{"compound": "monoclinic RbSbP2S6", "space_group": "P21, monoclinic", "method": "r2SCAN+rVV10", "V/N [A^3/atom]": 25.3}
{"compound": "triclinic H3F6N", "space_group": "P1, triclinic", "method": "r2SCAN+D3", "E_f [eV per atom]": -1.20}
{"compound": "BiBr3", "space_group": "P21/c", "method": "r2SCAN+rVV10", "total magnetic moment per atom [μB per atom]": 0.00}
{"compound": "orthorhombic BeAuSc", "space_group": "Pnma, orthorhombic", "method": "r2SCAN", "D_calc [g/cm^3]": 8.69, "energy above the convex hull of competing phases [meV atom⁻¹]": 36, "cohesive energy of the solid [eV per atom]": 4.33, "DOS at E_F [per eV per atom]": 0.58}